DFT results

NiSeO2 [P1] | r2SCAN+U | m_h at 12° to [100] 0.89 m_e | m_h* (12° from b*) 3.6 m_e | effective mass of holes at 6° to the c-axis 32 m_e